Calculated properties

Formula	Space group	System	Theory	Remark	Result
KTlCl4	I41/a	(101) surface, 12.6 Å film	HLE17	-	electron affinity χ 5.82 eV
ordered Hg0.2Zn0.8S0.4Te0.6	Cm, #8	-	r²SCAN	-	calculated band gap Eg 0.84 eV
Ba2MgP2	Cmc21, #36	-	PET-OMat-S (machine-learned potential)	-	shear modulus (VRH average) 22.91 GPa; Young's modulus E in the Hill approximation 56.79 GPa; polycrystalline Poisson's ratio ν (Hill average) 0.239; aggregate compressional wave velocity VP 4.160 km s⁻¹; speed of sound (shear waves, polycrystal) 2.436 km s⁻¹; Debye temperature ΘD from the average sound velocity 255.8 K
TiMnIrSn	F-43m, #216	neutral tin-on-manganese antisite, 32-atom supercell	PBEsol+DMFT	-	largest persistent d-electron local moment in the paramagnet 0.870 Bohr magnetons; maximum instantaneous local moment of a d shell 2.025 Bohr magnetons
Ag2Pt2AlGa	Pm	-	r²SCAN	-	N(E) within ~0.4 eV of EF 0.241 states/eV per atom; energy relative to the composition-weighted average of Ag4AlGa and Pt4AlGa in their Pmc21 forms -83.44 meV per atom
Ta4SiC2	Cmcm	neutral H interstitial, 42-atom cell, from the pure elements	HSE06	doubtful: it includes the strain energy of another functional's geometry	formation enthalpy 0.45 eV
ZrV4Ru5	P4/mmm, #123	neutral zirconium-on-ruthenium antisite (14-fold site), 40-atom simulation cell, with respect to the elemental phases	HSE06	doubtful: it includes the strain energy of another functional's geometry	formation enthalpy 0.93 eV
ordered In0.5Al0.5P0.375As0.625	Cm, #8	neutral arsenic-on-aluminum antisite (next to 2 As and 2 P), 32-atom simulation cell, with respect to the elemental phases	r²SCAN	-	formation enthalpy 2.71 eV
Ni8InSn2	Immm, #71	(001) facet, thickness t = 5.5 Å	r²SCAN	-	calculated band gap Eg 0.00 eV
MnFe5Co2	Cmm2, #35	(010) facet, thickness t = 3.9 Å	HSE06	-	N(E) within ~0.2 eV of EF 0.318 states/eV per atom; DOS spin polarization near EF -30.15 %; largest atomic spin magnetic moment 3.193 Bohr magnetons
A15 Nb3Ge	-	yttrium atom occupying a niobium lattice site, on 1 of 24 sublattice sites	PET-OMAD-S (machine-learned potential)	-	substitution energy E_sub 1.01 eV
1T-SiTe2	-	-	HISS	doubtful	N(E) within ~0.4 eV of EF 0.248 states/eV per atom
V2FePt6	P-62m, #189	(10-10) facet, thickness t = 12.7 Å	GGA-PBEsol	not the ground state; doubtful	surface energy 2.43 J/m^2
Ru4Cu3Al7	P4/mmm, #123	gallium atom occupying an aluminum lattice site (site 3 of 4), x_Ga = 14.3%	HSE06	-	N(E) within ~0.4 eV of EF 0.224 states/eV per atom
Fe4PtNi3	R3m, #160	(11-20) facet, thickness t = 6.4 Å	r²SCAN	-	surface energy 2.15 J/m^2
Ba4SbBiO	I4mm, #107	-	GGA-PBEsol	-	incompressibility 34 GPa
RuS	P4/nmm, #129	atomically thin sheet, 2 layers thick	r2SCAN+rVV10+SOC	-	cleavage energy Ecl 0.48 J/m^2
ScIrGa2	P21/m, #11	tantalum atom occupying a scandium lattice site, on 1 of 8 sublattice sites	r2SCAN+SOC	-	N(E) within ~0.4 eV of EF 0.501 states/eV per atom
ScRhSi3	Cmmm, #65	-	HSE06	-	N(E) within ~0.2 eV of EF 0.292 states/eV per atom
CuNiO2	-	slab cut parallel to the (100) plane, approximately 7 Å thick, indexed in the ordered unit cell, with Li on the outermost Cu sites	BEEF-vdW	-	workfunction 5.05 eV
Mg3Ga2Al	Ibam, #72	(010) facet, thickness t = 21.3 Å	r²SCAN	doubtful	N(E) within ~0.2 eV of EF 0.295 states/eV per atom
Cd4ZnHg3Se4Te4	Cm	-	Stillinger-Weber (force field)	-	shear modulus (VRH average) 19.63 GPa; Young's modulus E in the Hill approximation 51.77 GPa; highest zone-center phonon frequency of the computed cell 283.6 cm^-1; energy relative to the composition-weighted average of CdZnSeTe and CdHgSeTe in their R3m forms -0.742 meV per atom; polycrystalline Poisson's ratio ν (Hill average) 0.319; aggregate compressional wave velocity VP 3.318 km s⁻¹
Sc3RhCo2	P4/mmm, #123	(101) facet, thickness t = 5.9 Å	GGA-PBEsol	-	net magnetization 0.09 μB/atom
BaLaNi2As2	P-3m1	Sn substituting for As, 1 in 8	HSE06	-	N(E) within ~0.4 eV of EF 0.368 states/eV per atom